compound	case	theory	remark	q_stable at EF = E_VBM of orthorhombic Hf0.5Zr0.5O2 [e]	lowest-energy charge state with the Fermi level at the conduction-band minimum of orthorhombic Hf0.5Zr0.5O2 [e]
vacant O site near the interface of orthorhombic-phase Hf0.5Zr0.5O2(100) on amorphous SiO2	3.0 Å from interface 2 on the o-Hf0.5Zr0.5O2 side, site with 2 Hf and 1 Zr neighbours	r2SCAN	one site in one model; shallow levels aren't counted	2	0.00